Calculated properties

DD-PBE0 on HSE06 geometries gives sulfur at the carbon position paired with titanium at the silicon position in 4H-silicon carbide [P63mc] (4H polytype, charge 0, spin 1, on the quasi-cubic site of C and the quasi-cubic site of Si, about C3v symmetry, nucleus: Ti with 4 C at 2.05 to 2.50 Å and 1 S at 2.31 Å, part of the defect and with the most spin) (remark: transition-metal guests' couplings missed their lab check; the orbital term is left out, and may be large) a ⁴⁷Ti anisotropic hyperfine coupling b (A∥ = a + 2b) of -4.36 MHz.
DD-PBE0 on HSE06 geometries predicts that a titanium interstitial in diamond-cubic germanium (at the measured lattice, charge +2, spin 1, about C3v symmetry, nucleus: Ti with 10 Ge at 2.57 to 2.93 Å, part of the defect and with the most spin) (remark: transition-metal guests' couplings missed their lab check; the orbital term is left out, and may be large) has a ⁴⁷Ti anisotropic hyperfine coupling b (A∥ = a + 2b) of 2.36 MHz.
DD-PBE0 on HSE06 geometries gives fluorine at the oxygen position paired with titanium at the zirconium position in monoclinic zirconia [P21/c] (charge 0, spin 1/2, on the O site with 3 Zr at a mean 2.09 Å, about C1 symmetry, nucleus: Ti with 6 O at 2.03 to 2.27 Å and 1 F at 2.14 Å, part of the defect and with the most spin) (remark: transition-metal guests' couplings missed their lab check; the orbital term is left out, and may be large) a ⁴⁷Ti anisotropic hyperfine coupling b (A∥ = a + 2b) of 17.4 MHz.
PBEsol on HSE06 geometries predicts that lutetium at the hafnium position paired with titanium at the hafnium position in monoclinic hafnium oxide (charge +1, spin 1, about C1 symmetry, nucleus: Ti with 7 O at 1.82 to 2.22 Å, part of the defect, 2.08 Å from the atom with the most spin) (remark: transition-metal guests' couplings missed their lab check; the orbital term is left out, and may be large) has a ⁴⁷Ti anisotropic hyperfine coupling b (A∥ = a + 2b) of -0.07 MHz.